First-principles data

crystal  symmetry  method  result
Pt$_7$SnGe$_2$  I4/mmm  r2SCAN  minimum Grüneisen parameter of zone-center modes above 50 cm⁻¹ 2.10; Grüneisen parameter γ of the highest Γ-point mode 2.10; pressure coefficient of the highest zone-center phonon frequency 2.60 cm⁻¹ per GPa; maximum zone-center phonon frequency without the nonanalytic correction 257 cm^-1; dω/dP of the highest Raman-active mode 2.60 cm⁻¹ per GPa; bulk modulus K under hydrostatic loading 208 GPa
scandium digermanide  Cmcm  r2SCAN  minimum Grüneisen parameter of zone-center modes above 50 cm⁻¹ 0.99; Grüneisen parameter γ of the highest Γ-point mode 1.46; pressure coefficient of the highest zone-center phonon frequency 4.75 cm⁻¹ per GPa; maximum zone-center phonon frequency without the nonanalytic correction 270 cm^-1; dω/dP of the highest Raman-active mode 4.75 cm⁻¹ per GPa; bulk modulus K under hydrostatic loading 83 GPa
AcGe$_2$  I4$_1$/amd  r2SCAN  minimum Grüneisen parameter of zone-center modes above 50 cm⁻¹ 0.32; Grüneisen parameter γ of the highest Γ-point mode 1.40; pressure coefficient of the highest zone-center phonon frequency 4.06 cm⁻¹ per GPa; maximum zone-center phonon frequency without the nonanalytic correction 190 cm^-1; dω/dP of the highest Raman-active mode 4.06 cm⁻¹ per GPa; bulk modulus K under hydrostatic loading 65 GPa
neodymium orthophosphate  P6$_2$22  r2SCAN  minimum Grüneisen parameter of zone-center modes above 50 cm⁻¹ -2.40; Grüneisen parameter γ of the highest Γ-point mode 0.65; pressure coefficient of the highest zone-center phonon frequency 6.87 cm⁻¹ per GPa; maximum zone-center phonon frequency without the nonanalytic correction 1110 cm^-1; ∂ω/∂P (highest-energy Raman-active phonon) 6.87 cm⁻¹ per GPa; bulk modulus K under hydrostatic loading 105 GPa
Cu$_2$CdGeTe$_3$S  Cm  r2SCAN+rVV10  minimum Grüneisen parameter of zone-center modes above 50 cm⁻¹ -0.24; Grüneisen parameter γ of the highest Γ-point mode 1.72; dω/dP of the highest Raman-active mode 9.24 cm⁻¹ per GPa; pressure coefficient of the highest zone-center phonon frequency 9.24 cm⁻¹ per GPa; maximum zone-center phonon frequency without the nonanalytic correction 318 cm^-1; bulk modulus K under hydrostatic loading 59 GPa
stannite Cu2HgGeTe4  I-42m  r2SCAN+rVV10  minimum Grüneisen parameter of zone-center modes above 50 cm⁻¹ -0.42; Grüneisen parameter γ of the highest Γ-point mode 1.47; dω/dP of the highest Raman-active mode 6.11 cm⁻¹ per GPa; pressure coefficient of the highest zone-center phonon frequency 6.11 cm⁻¹ per GPa; maximum zone-center phonon frequency without the nonanalytic correction 227 cm^-1; bulk modulus K under hydrostatic loading 55 GPa
alpha-diplatinum silicide  -  r2SCAN  minimum Grüneisen parameter of zone-center modes above 50 cm⁻¹ 1.95; Grüneisen parameter γ of the highest Γ-point mode 2.46; pressure coefficient of the highest zone-center phonon frequency 3.63 cm⁻¹ per GPa; maximum zone-center phonon frequency without the nonanalytic correction 333 cm^-1; dω/dP of the highest Raman-active mode 1.56 cm⁻¹ per GPa; bulk modulus K under hydrostatic loading 225 GPa
MoGe2  Pnma  r2SCAN  minimum Grüneisen parameter of zone-center modes above 50 cm⁻¹ 0.93; Grüneisen parameter γ of the highest Γ-point mode 1.71; pressure coefficient of the highest zone-center phonon frequency 2.98 cm⁻¹ per GPa; maximum zone-center phonon frequency without the nonanalytic correction 299 cm^-1; dω/dP of the highest Raman-active mode 2.95 cm⁻¹ per GPa; bulk modulus K under hydrostatic loading 171 GPa
AgIn$_3$Sb$_2$Te$_2$  P$\bar{4}$m2  r2SCAN+rVV10  minimum Grüneisen parameter of zone-center modes above 50 cm⁻¹ 1.14; Grüneisen parameter γ of the highest Γ-point mode 1.14; dω/dP of the highest Raman-active mode 4.65 cm⁻¹ per GPa; pressure coefficient of the highest zone-center phonon frequency 4.65 cm⁻¹ per GPa; maximum zone-center phonon frequency without the nonanalytic correction 184 cm^-1; bulk modulus K under hydrostatic loading 45 GPa
LaNb$_2$Ge$_2$  I4/mmm  r2SCAN  minimum Grüneisen parameter of zone-center modes above 50 cm⁻¹ 1.26; Grüneisen parameter γ of the highest Γ-point mode 1.51; pressure coefficient of the highest zone-center phonon frequency 3.27 cm⁻¹ per GPa; maximum zone-center phonon frequency without the nonanalytic correction 256 cm^-1; dω/dP of the highest Raman-active mode 3.27 cm⁻¹ per GPa; bulk modulus K under hydrostatic loading 119 GPa
BaNi$_2$Si$_2$  I4/mmm  r2SCAN  minimum Grüneisen parameter of zone-center modes above 50 cm⁻¹ -0.11; Grüneisen parameter γ of the highest Γ-point mode 0.78; pressure coefficient of the highest zone-center phonon frequency 4.46 cm⁻¹ per GPa; maximum zone-center phonon frequency without the nonanalytic correction 371 cm^-1; dω/dP of the highest Raman-active mode 4.46 cm⁻¹ per GPa; bulk modulus K under hydrostatic loading 65 GPa